Relaxed structures from a DFT study of these cases:
- an O vacancy with added NH near the interface of SiO2 on the polar faces of GaN
- an O vacancy near the interface of SiO2 on the polar faces of GaN

They can include metastable forms and reference structures, such as a clean host or a free molecule. Learned potentials proposed many of the starting structures, and made any amorphous part.

A periodic cell (Ga79H7N76O72Si33, charge +2), relaxed in HSE06:
267
Lattice="11.4786 0 0 -0.4415 11.4701 0 0.483 -0.349 25.1699" pbc="T T T"
N 8.469 7.205 0.53
N 2.316 8.851 0.46
N 4.605 11.12 0.631
N 9.393 4.185 0.727
N 3.233 5.735 0.736
N 0.13 6.482 0.743
N 5.421 8.014 0.71
N 6.258 4.881 0.768
N 1.901 0.463 0.869
N 10.323 1.19 0.934
N 7.209 1.928 0.927
N 1.018 3.469 0.876
N 10.721 9.568 0.851
N 7.731 10.355 0.879
N 4.12 2.723 0.99
Ga 4.084 9.352 1.226
Ga 8.024 5.433 1.274
Ga 1.893 7.066 1.273
Ga 10.265 7.739 1.263
Ga 7.208 8.548 1.335
Ga 1.041 10.092 1.327
Ga 6.769 0.117 1.404
Ga 3.728 0.885 1.366
Ga 2.772 3.998 1.448
Ga 11.132 4.742 1.38
Ga 5.007 6.204 1.379
Ga 0.573 1.704 1.515
Ga 8.989 2.434 1.454
Ga 5.89 3.187 1.539
Ga 9.466 10.893 1.513
N 4.099 9.32 3.236
N 11.153 4.723 3.349
N 8.07 5.493 3.275
N 4.993 6.257 3.326
N 1.906 7.05 3.265
N 10.261 7.779 3.264
N 7.198 8.537 3.297
N 1.028 10.074 3.303
N 6.763 0.124 3.375
N 3.683 0.892 3.356
N 0.589 1.678 3.446
N 8.964 2.437 3.417
N 2.772 3.979 3.389
N 9.428 10.849 3.446
N 5.88 3.19 3.46
Ga 3.223 5.774 3.945
Ga 0.13 6.524 3.902
Ga 8.515 7.259 3.933
Ga 5.42 8.051 3.917
Ga 2.357 8.817 3.929
Ga 1.917 0.379 3.973
Ga 10.297 1.172 4.039
Ga 7.205 1.904 4.023
Ga 4.092 2.683 4
Ga 1.007 3.473 4.007
Ga 9.381 4.237 3.977
Ga 6.323 5 3.976
Ga 10.751 9.542 3.954
Ga 7.646 10.315 3.975
Ga 4.551 11.08 3.959
N 1.896 0.384 5.949
N 9.377 4.229 5.948
N 6.311 5.005 5.932
N 3.233 5.766 5.901
N 0.137 6.519 5.889
N 8.514 7.27 5.906
N 5.429 8.05 5.901
N 2.357 8.828 5.905
N 10.753 9.557 5.929
N 7.651 10.322 5.949
N 4.552 11.088 5.936
N 10.296 1.158 6.012
N 7.197 1.92 5.978
N 4.088 2.697 5.96
N 1.003 3.453 5.956
Ga 3.663 0.899 6.536
Ga 5.867 3.222 6.541
Ga 2.762 3.998 6.542
Ga 11.155 4.732 6.524
Ga 1.914 7.038 6.498
Ga 10.276 7.78 6.52
Ga 7.193 8.537 6.547
Ga 6.762 0.128 6.551
Ga 0.598 1.67 6.581
Ga 8.959 2.441 6.574
Ga 8.057 5.505 6.581
Ga 4.989 6.27 6.556
Ga 4.119 9.308 6.561
Ga 1.028 10.076 6.565
Ga 9.424 10.818 6.552
N 1.936 7.049 8.442
N 6.768 0.137 8.516
N 3.652 0.911 8.498
N 5.855 3.231 8.497
N 2.727 4.016 8.493
N 11.145 4.714 8.478
N 4.992 6.267 8.531
N 10.267 7.785 8.488
N 7.2 8.545 8.52
N 0.598 1.661 8.602
N 8.963 2.417 8.563
N 8.037 5.499 8.555
N 4.131 9.311 8.559
N 1.028 10.087 8.572
N 9.444 10.808 8.56
Ga 4.06 2.737 9.041
Ga 0.168 6.515 8.986
Ga 10.293 1.136 9.062
Ga 7.152 1.942 9.114
Ga 9.383 4.234 9.128
Ga 2.349 8.789 9.133
Ga 7.647 10.323 9.127
Ga 4.549 11.135 9.09
Ga 1.94 0.392 9.196
Ga 0.992 3.487 9.165
Ga 6.268 4.985 9.223
Ga 3.223 5.775 9.165
Ga 8.511 7.277 9.172
Ga 5.467 8.015 9.178
Ga 10.763 9.511 9.166
N 3.975 2.778 10.929
N 0.233 6.521 10.855
N 7.078 1.97 11.055
N 9.349 4.261 11.069
N 3.228 5.791 11.1
N 2.387 8.822 11.135
N 7.69 10.353 11.077
N 4.532 11.163 11.072
N 10.184 1.241 11.219
N 0.917 3.486 11.192
N 6.211 4.971 11.248
N 8.506 7.295 11.152
N 5.482 8.048 11.21
N 10.807 9.449 11.248
N 1.967 0.411 11.285
Ga 4.162 9.358 11.437
Ga 11.1 4.864 11.605
Ga 9.448 10.714 11.642
Ga 6.777 0.177 11.665
Ga 3.792 1.07 11.719
Ga 0.589 1.682 11.685
Ga 8.787 2.552 11.694
Ga 5.697 3.148 11.71
Ga 10.341 7.555 11.655
Ga 2.741 4.032 11.782
Ga 7.999 5.497 11.76
Ga 1.888 6.997 11.78
Ga 1.097 10.054 11.793
Ga 7.243 8.6 11.867
Ga 4.912 6.28 11.95
N 10.683 0.671 12.695
O 10.62 6.094 13.046
O 4.871 2.058 13.188
H 2.733 3.924 13.309
H 1.636 6.995 13.292
O 6.129 11.247 13.384
O 8.634 2.202 13.467
O 8.175 5.374 13.545
O 7.466 8.965 13.645
O 4.779 6.432 13.772
O 1.311 9.814 13.815
Si 9.611 1.132 14.113
Si 9.591 5.63 14.237
H 0.468 9.97 14.265
Si 7.064 10.37 14.344
O 8.48 11.21 14.577
Si 4.949 2.435 14.795
O 6.034 3.652 14.862
O 10.154 4.293 14.918
O 3.096 8.035 14.933
O 3.56 10.6 14.954
Si 3.932 6.634 15.125
Si 2.441 9.462 15.106
O 10.575 1.723 15.254
O 3.495 2.887 15.327
O 2.825 5.451 15.286
O 9.618 6.859 15.283
O 0.979 3.479 15.637
O 5.428 1.191 15.695
O 6.132 10.257 15.675
Si 10.888 3.214 15.864
Si 2.482 4.002 15.925
O 7.381 5.827 16.026
Si 4.77 11.086 15.974
Si 6.771 4.308 16.157
O 1.504 9.608 16.363
O 4.778 6.768 16.529
Si 8.513 6.938 16.454
O 7.891 3.271 16.668
O 8.172 8.512 16.68
O 10.493 9.824 16.816
O 5.616 4.431 17.286
O 10.335 3.277 17.392
O 2.587 4.121 17.502
Si 9.02 9.635 17.5
O 4.242 10.793 17.464
Si 0.44 9.569 17.583
O 8.114 10.96 17.66
Si 5.267 5.915 17.858
O 9.119 6.462 17.869
Si 8.813 3.171 18.009
O 0.527 8.126 18.306
O 0.823 10.782 18.579
O 6.606 6.401 18.673
O 8.563 1.797 18.792
Si 2.737 4.843 18.924
O 4.051 5.802 18.901
Si 4.875 -0.207 19.019
Si 8.006 0.297 18.977
O 8.373 4.337 19.046
O 9.443 9.232 19.009
O 6.418 0.24 19.116
Si 8.14 5.942 19.057
O 1.451 5.772 19.229
O 3.982 1.12 19.271
Si 0.985 7.27 19.619
O 2.92 3.62 19.933
O 4.022 10.013 19.984
Si 1.177 -0.148 20.121
O 2.263 8.027 20.24
O 1.653 1.383 20.308
Si 3.138 2.07 20.294
O 8.147 11.069 20.319
Si 9.432 10.104 20.388
O 8.6 6.585 20.45
O 10.689 11.096 20.579
O 11.218 7.133 20.658
Si 2.877 9.348 20.945
O 1.694 10.441 21.06
Si 9.752 7.343 21.304
O 9.431 8.924 21.469
O 3.982 2.172 21.659
O 5.363 0.036 22.356
O 3.255 8.904 22.462
Si 4.844 1.474 22.817
O 9.646 6.746 22.825
O 5.732 8.958 23.438
O 4.945 4.489 23.517
O 1.148 7.638 23.538
O 6.048 2.243 23.587
O 9.797 2.229 23.647
O 11.07 4.599 23.569
O 2.347 5.031 23.584
O 8.38 4.418 23.671
O 6.978 6.56 23.677
O 7.804 -0.253 23.845
O 1.131 1.169 23.761
O 4.278 6.917 23.833
Si 2.32 8.687 23.792
Ga 5.619 10.699 23.796
Ga 0.787 5.889 23.946
O 8.325 8.628 23.864
O 1.691 10.192 23.892
O 9.922 10.64 23.864
O 3.709 1.042 23.963
Ga 6.618 4.001 23.976
Si 8.531 7.041 23.958
Ga 10.865 0.885 24.12
Si 9.808 3.768 24.07
Si 3.793 5.382 24.106
Si 5.744 7.556 24.108
Si 2.332 0.272 24.277
Si 8.457 10.16 24.278
H 1.509 3.065 25.024
H 11.144 9.345 25.006
H 7.666 1.544 25.072
H 4.683 2.39 25.145

A periodic cell (Ga79H7N76O72Si33, charge +1, net moment 1 μB), relaxed in HSE06:
267
Lattice="11.4786 0 0 -0.4415 11.4701 0 0.483 -0.349 25.1699" pbc="T T T"
N 2.316 8.86 0.45
N 8.469 7.215 0.518
N 4.608 11.13 0.62
N 9.397 4.194 0.715
N 3.238 5.744 0.727
N 0.132 6.489 0.736
N 5.422 8.027 0.7
N 6.261 4.891 0.754
N 10.724 9.576 0.84
N 1.905 0.471 0.865
N 10.328 1.199 0.922
N 7.215 1.937 0.912
N 1.026 3.478 0.866
N 7.734 10.367 0.866
N 4.128 2.731 0.98
Ga 4.086 9.364 1.221
Ga 8.028 5.442 1.268
Ga 1.896 7.074 1.268
Ga 10.268 7.747 1.258
Ga 7.211 8.56 1.33
Ga 1.044 10.099 1.324
Ga 6.772 0.127 1.396
Ga 3.734 0.894 1.361
Ga 8.994 2.443 1.447
Ga 2.781 4.006 1.441
Ga 11.138 4.748 1.374
Ga 5.014 6.215 1.372
Ga 0.578 1.713 1.509
Ga 5.898 3.197 1.531
Ga 9.47 10.901 1.504
N 4.113 9.328 3.225
N 3.699 0.898 3.345
N 11.167 4.73 3.337
N 8.082 5.502 3.263
N 5.01 6.265 3.316
N 1.919 7.057 3.252
N 10.271 7.786 3.252
N 7.212 8.545 3.287
N 1.042 10.08 3.292
N 6.776 0.131 3.36
N 0.603 1.686 3.433
N 8.976 2.445 3.402
N 5.896 3.199 3.447
N 2.788 3.987 3.379
N 9.44 10.856 3.431
Ga 3.239 5.784 3.938
Ga 0.142 6.534 3.896
Ga 8.528 7.267 3.934
Ga 5.436 8.059 3.917
Ga 2.372 8.825 3.925
Ga 10.762 9.549 3.948
Ga 1.931 0.387 3.967
Ga 10.31 1.179 4.032
Ga 7.218 1.909 4.017
Ga 4.111 2.689 3.994
Ga 1.022 3.481 4.001
Ga 9.393 4.246 3.969
Ga 6.339 5.007 3.978
Ga 7.66 10.323 3.973
Ga 4.568 11.086 3.957
N 1.921 0.389 5.933
N 4.118 2.699 5.948
N 1.027 3.465 5.944
N 9.395 4.239 5.929
N 6.337 5.007 5.93
N 3.26 5.776 5.887
N 0.156 6.531 5.873
N 8.533 7.275 5.903
N 5.456 8.055 5.894
N 2.382 8.832 5.892
N 10.772 9.563 5.91
N 7.67 10.326 5.937
N 4.579 11.092 5.926
N 10.319 1.166 5.989
N 7.216 1.92 5.961
Ga 3.689 0.9 6.531
Ga 5.897 3.221 6.549
Ga 2.795 4.005 6.524
Ga 11.171 4.745 6.51
Ga 1.935 7.043 6.492
Ga 10.296 7.793 6.525
Ga 6.789 0.132 6.561
Ga 0.62 1.675 6.573
Ga 8.978 2.448 6.561
Ga 8.083 5.51 6.592
Ga 5.017 6.277 6.557
Ga 7.219 8.546 6.559
Ga 4.144 9.312 6.561
Ga 1.047 10.079 6.556
Ga 9.445 10.826 6.553
N 1.961 7.047 8.428
N 6.805 0.138 8.523
N 3.691 0.907 8.486
N 8.979 2.431 8.513
N 5.896 3.226 8.504
N 2.783 4.024 8.464
N 11.164 4.733 8.455
N 5.033 6.273 8.526
N 10.291 7.797 8.483
N 7.235 8.549 8.53
N 4.165 9.311 8.546
N 1.055 10.083 8.541
N 9.469 10.816 8.522
N 0.64 1.673 8.573
N 8.073 5.5 8.568
Ga 4.098 2.732 9.038
Ga 0.189 6.531 8.987
Ga 10.305 1.149 9.079
Ga 7.202 1.941 9.136
Ga 1.036 3.521 9.096
Ga 9.413 4.215 9.134
Ga 2.376 8.791 9.127
Ga 4.586 11.132 9.098
Ga 1.976 0.375 9.168
Ga 6.299 4.985 9.235
Ga 3.261 5.784 9.153
Ga 8.545 7.28 9.192
Ga 5.501 8.021 9.193
Ga 10.784 9.534 9.186
Ga 7.697 10.329 9.154
N 4.036 2.765 10.922
N 0.252 6.529 10.858
N 10.343 1.141 11.045
N 7.178 1.944 11.097
N 0.982 3.528 11.106
N 9.406 4.18 11.085
N 3.274 5.79 11.077
N 2.422 8.805 11.092
N 7.754 10.353 11.102
N 4.567 11.156 11.073
N 8.542 7.267 11.182
N 5.522 8.049 11.222
N 10.834 9.469 11.204
N 1.994 0.405 11.275
N 6.247 4.959 11.257
Ga 0.623 1.71 11.378
Ga 4.181 9.349 11.446
Ga 11.138 4.864 11.596
Ga 6.821 0.144 11.689
Ga 3.812 1.059 11.728
Ga 8.967 2.401 11.7
Ga 5.762 3.121 11.711
Ga 10.381 7.592 11.653
Ga 9.531 10.81 11.695
Ga 2.791 4.032 11.752
Ga 8.053 5.442 11.762
Ga 1.93 6.998 11.765
Ga 7.291 8.609 11.89
Ga 1.132 10.013 11.866
Ga 4.941 6.28 11.965
O 10.648 6.028 13.069
O 4.871 2.038 13.187
H 2.736 3.927 13.278
H 1.68 6.928 13.271
O 8.902 1.898 13.449
O 6.102 11.223 13.406
O 8.202 5.273 13.548
N 10.068 11.188 13.557
O 7.419 8.957 13.692
O 1.262 9.765 13.675
O 4.714 6.421 13.782
H 10.78 10.61 14.02
Si 9.609 5.564 14.249
Si 6.888 10.291 14.44
Si 9.554 0.894 14.482
Si 4.908 2.397 14.799
O 6.021 3.592 14.882
O 3.027 8.069 14.919
Si 2.228 9.473 14.944
O 10.125 4.228 14.978
O 3.35 10.654 14.953
O 8.157 11.188 15.037
Si 3.832 6.669 15.116
O 3.457 2.896 15.304
O 2.74 5.455 15.293
O 9.581 6.805 15.287
O 10.477 1.659 15.543
O 5.346 1.137 15.699
O 0.933 3.43 15.717
O 5.846 10.096 15.665
Si 2.441 3.995 15.929
Si 10.84 3.197 15.987
O 7.312 5.816 16.005
Si 4.561 11.042 15.97
Si 6.721 4.295 16.169
O 1.372 9.56 16.29
Si 8.458 6.908 16.438
O 4.685 6.763 16.53
O 7.851 3.282 16.715
O 8.108 8.481 16.664
O 10.377 9.875 16.861
O 5.558 4.433 17.287
O 10.281 3.347 17.511
O 2.592 4.097 17.507
Si 0.369 9.585 17.53
Si 8.907 9.621 17.513
O 4.097 10.811 17.491
O 7.968 10.918 17.713
Si 5.193 5.919 17.848
O 9.042 6.424 17.863
Si 8.744 3.183 18.076
O 0.429 8.156 18.301
O 0.793 10.789 18.539
O 6.532 6.414 18.667
O 8.492 1.785 18.822
Si 2.68 4.844 18.921
O 4.001 5.789 18.922
Si 4.774 -0.182 19.024
Si 7.905 0.292 19.015
O 9.297 9.185 19.023
O 6.316 0.263 19.148
O 8.267 4.339 19.111
Si 8.057 5.95 19.065
O 1.387 5.785 19.166
O 3.899 1.157 19.278
Si 0.917 7.277 19.579
O 2.805 3.635 19.963
O 3.931 10.042 19.999
Si 1.106 -0.162 20.082
O 2.203 8.012 20.216
O 1.581 1.365 20.326
Si 3.051 2.084 20.309
O 8.532 6.611 20.448
Si 9.346 10.095 20.374
O 8.056 11.059 20.354
O 10.602 11.099 20.496
O 11.164 7.115 20.635
Si 2.792 9.341 20.928
O 1.579 10.402 21.047
Si 9.707 7.349 21.288
O 9.41 8.933 21.476
O 3.92 2.181 21.666
O 5.348 0.054 22.344
O 3.21 8.9 22.437
Si 4.819 1.49 22.802
O 9.621 6.748 22.81
O 5.711 8.973 23.426
O 4.943 4.511 23.5
O 1.123 7.651 23.544
O 9.802 2.239 23.633
O 6.03 2.261 23.561
O 11.064 4.611 23.554
O 2.344 5.046 23.577
O 8.375 4.418 23.657
O 6.968 6.571 23.668
O 7.798 -0.244 23.83
O 1.132 1.179 23.756
O 4.27 6.933 23.826
Si 2.304 8.694 23.786
Ga 5.611 10.717 23.782
Ga 0.781 5.898 23.942
O 8.309 8.639 23.858
O 1.686 10.203 23.888
O 9.917 10.651 23.851
O 3.706 1.049 23.964
Ga 6.612 4.013 23.965
Si 8.521 7.052 23.951
Ga 10.865 0.893 24.114
Si 9.805 3.776 24.059
Si 3.791 5.396 24.099
Si 5.736 7.572 24.1
Si 2.33 0.281 24.276
Si 8.452 10.171 24.267
H 1.517 3.073 25.014
H 11.15 9.349 24.996
H 7.674 1.552 25.058
H 4.692 2.396 25.135

A periodic cell (Ga79H7N76O72Si33), relaxed in HSE06:
267
Lattice="11.4786 0 0 -0.4415 11.4701 0 0.483 -0.349 25.1699" pbc="T T T"
N 2.312 8.854 0.446
N 8.464 7.21 0.511
N 4.599 11.121 0.617
N 9.389 4.19 0.706
N 3.231 5.737 0.723
N 0.127 6.485 0.727
N 5.416 8.017 0.698
N 6.254 4.885 0.752
N 10.716 9.569 0.833
N 1.897 0.465 0.855
N 10.318 1.195 0.915
N 7.203 1.931 0.908
N 1.017 3.472 0.857
N 7.725 10.359 0.858
N 4.118 2.724 0.974
Ga 4.079 9.354 1.227
Ga 8.02 5.438 1.268
Ga 1.889 7.067 1.272
Ga 10.261 7.74 1.26
Ga 7.204 8.551 1.33
Ga 1.036 10.092 1.322
Ga 6.763 0.119 1.397
Ga 3.724 0.887 1.364
Ga 8.983 2.439 1.444
Ga 2.771 3.998 1.441
Ga 11.13 4.744 1.369
Ga 5.004 6.206 1.377
Ga 0.57 1.707 1.504
Ga 5.886 3.19 1.532
Ga 9.462 10.894 1.499
N 10.258 7.775 3.248
N 4.099 9.318 3.226
N 3.685 0.89 3.34
N 11.153 4.723 3.325
N 8.066 5.496 3.258
N 4.993 6.256 3.317
N 1.906 7.046 3.254
N 7.197 8.535 3.282
N 1.029 10.069 3.284
N 6.759 0.121 3.354
N 0.59 1.677 3.423
N 8.959 2.439 3.394
N 5.875 3.191 3.444
N 2.773 3.978 3.372
N 9.425 10.845 3.421
Ga 0.127 6.522 3.906
Ga 8.514 7.26 3.939
Ga 5.421 8.049 3.925
Ga 2.356 8.815 3.933
Ga 10.75 9.54 3.949
Ga 1.917 0.375 3.968
Ga 10.295 1.17 4.027
Ga 7.199 1.901 4.014
Ga 4.09 2.68 4.006
Ga 1.006 3.473 3.999
Ga 9.382 4.241 3.967
Ga 6.323 4.997 3.982
Ga 3.223 5.77 3.951
Ga 7.644 10.314 3.973
Ga 4.551 11.078 3.965
N 1.903 0.374 5.92
N 7.184 1.909 5.949
N 1.006 3.454 5.928
N 9.38 4.238 5.917
N 6.314 4.997 5.928
N 3.237 5.755 5.896
N 0.136 6.513 5.878
N 8.515 7.269 5.9
N 5.436 8.042 5.897
N 2.361 8.82 5.894
N 10.757 9.549 5.901
N 7.646 10.315 5.926
N 4.556 11.082 5.927
N 10.295 1.156 5.97
N 4.086 2.687 5.954
Ga 8.951 2.444 6.541
Ga 11.158 4.722 6.532
Ga 1.915 7.029 6.503
Ga 10.28 7.782 6.535
Ga 9.425 10.813 6.546
Ga 6.768 0.12 6.567
Ga 3.66 0.885 6.553
Ga 0.602 1.664 6.568
Ga 5.868 3.21 6.554
Ga 2.757 3.986 6.558
Ga 8.063 5.502 6.592
Ga 4.993 6.264 6.57
Ga 7.199 8.54 6.569
Ga 4.123 9.302 6.57
Ga 1.025 10.073 6.573
N 1.939 7.03 8.431
N 6.781 0.124 8.522
N 3.656 0.888 8.501
N 0.616 1.653 8.52
N 8.935 2.44 8.468
N 5.856 3.217 8.5
N 2.724 3.995 8.497
N 11.153 4.697 8.475
N 5 6.258 8.534
N 10.275 7.78 8.488
N 7.213 8.546 8.534
N 4.143 9.299 8.546
N 1.031 10.076 8.548
N 9.449 10.797 8.493
N 8.042 5.497 8.556
Ga 10.283 1.157 9.029
Ga 0.17 6.501 8.997
Ga 7.176 1.935 9.124
Ga 4.06 2.715 9.054
Ga 9.384 4.209 9.126
Ga 2.349 8.779 9.13
Ga 4.561 11.12 9.112
Ga 1.917 0.385 9.223
Ga 0.983 3.436 9.198
Ga 6.274 4.971 9.239
Ga 3.224 5.755 9.172
Ga 8.524 7.271 9.196
Ga 5.479 8.009 9.2
Ga 10.759 9.528 9.199
Ga 7.694 10.329 9.17
N 10.246 1.169 10.901
N 3.999 2.744 10.937
N 0.234 6.495 10.862
N 7.133 1.945 11.071
N 9.365 4.197 11.064
N 3.237 5.747 11.096
N 2.406 8.773 11.084
N 7.768 10.357 11.117
N 4.554 11.136 11.094
N 0.904 3.401 11.218
N 8.522 7.26 11.175
N 5.508 8.034 11.222
N 10.815 9.461 11.228
N 1.951 0.383 11.261
N 6.224 4.943 11.254
Ga 4.159 9.326 11.451
Ga 8.934 2.402 11.64
Ga 11.114 4.821 11.606
Ga 6.82 0.147 11.684
Ga 3.758 1.029 11.707
Ga 5.727 3.105 11.718
Ga 10.364 7.578 11.654
Ga 9.574 10.894 11.705
Ga 0.441 1.536 11.773
Ga 2.722 3.976 11.781
Ga 8.029 5.439 11.764
Ga 1.905 6.974 11.77
Ga 7.291 8.615 11.886
Ga 1.132 10.003 11.864
Ga 4.919 6.255 11.955
O 10.631 6.037 13.056
N 11.028 0.344 13.244
O 4.875 2.062 13.204
H 2.743 3.927 13.311
H 1.663 6.944 13.281
O 6.633 -0.154 13.426
O 8.941 2.017 13.415
O 8.186 5.31 13.556
O 7.415 8.97 13.678
O 1.404 9.82 13.665
O 4.753 6.395 13.779
H 11.22 11.213 13.777
Si 9.599 5.598 14.245
Si 9.766 0.982 14.307
Si 7.05 10.377 14.399
Si 4.935 2.434 14.806
O 8.445 11.171 14.788
O 6.037 3.64 14.891
O 3.095 8.076 14.895
Si 2.341 9.502 14.937
O 10.133 4.29 15.003
O 3.51 10.635 14.96
Si 3.881 6.676 15.107
O 3.484 2.921 15.331
O 2.775 5.484 15.309
O 9.592 6.854 15.268
O 10.482 1.724 15.551
O 5.39 1.197 15.729
O 0.951 3.485 15.714
O 6.064 10.241 15.692
Si 2.462 4.024 15.932
Si 10.856 3.242 15.986
O 7.336 5.861 16.022
Si 4.705 11.08 15.969
Si 6.752 4.333 16.17
O 1.487 9.585 16.291
Si 8.49 6.956 16.433
O 4.732 6.793 16.525
O 7.882 3.328 16.722
O 8.166 8.532 16.671
O 10.473 9.879 16.855
O 5.597 4.466 17.302
O 10.319 3.406 17.522
O 2.604 4.129 17.514
Si 0.463 9.591 17.512
Si 8.997 9.663 17.496
O 4.218 10.807 17.485
O 8.091 10.986 17.69
Si 5.234 5.956 17.844
O 9.077 6.466 17.858
Si 8.784 3.233 18.073
O 0.506 8.159 18.287
O 0.881 10.787 18.538
O 6.565 6.46 18.672
O 8.537 1.839 18.831
Si 2.729 4.869 18.923
O 4.035 5.834 18.914
Si 4.863 -0.184 19.017
Si 7.991 0.33 18.997
O 9.367 9.219 19.014
O 8.301 4.384 19.115
Si 8.092 5.992 19.058
O 6.404 0.263 19.151
O 1.436 5.797 19.216
O 3.982 1.153 19.275
Si 0.965 7.299 19.587
O 2.904 3.653 19.952
O 4.01 10.041 19.997
Si 1.184 -0.138 20.066
O 2.238 8.051 20.231
O 1.641 1.4 20.277
Si 3.122 2.095 20.284
O 8.144 11.104 20.34
O 8.563 6.655 20.443
Si 9.419 10.122 20.364
O 10.688 11.109 20.498
O 11.199 7.147 20.633
Si 2.856 9.37 20.934
O 1.676 10.466 21.052
Si 9.741 7.379 21.286
O 9.458 8.965 21.474
O 3.956 2.182 21.661
O 5.354 0.043 22.351
O 3.241 8.916 22.451
Si 4.829 1.48 22.806
O 9.637 6.762 22.804
O 5.723 8.963 23.426
O 4.94 4.501 23.5
O 11.059 4.612 23.548
O 1.141 7.643 23.524
O 9.803 2.239 23.621
O 6.035 2.252 23.571
O 8.371 4.416 23.646
O 2.343 5.039 23.571
O 1.127 1.173 23.745
O 6.973 6.568 23.663
O 7.793 -0.247 23.825
O 4.272 6.923 23.819
O 8.315 8.638 23.843
Si 2.312 8.692 23.783
Ga 5.607 10.704 23.792
O 9.911 10.651 23.846
Ga 0.781 5.895 23.938
Si 8.527 7.053 23.942
O 1.678 10.196 23.88
O 3.7 1.044 23.954
Ga 6.611 4.008 23.969
Ga 10.86 0.892 24.111
Si 9.802 3.775 24.053
Si 3.789 5.389 24.097
Si 5.738 7.562 24.1
Si 2.325 0.274 24.268
Si 8.448 10.168 24.262
H 1.51 3.067 25.006
H 11.144 9.341 24.988
H 7.658 1.545 25.054
H 4.682 2.388 25.13
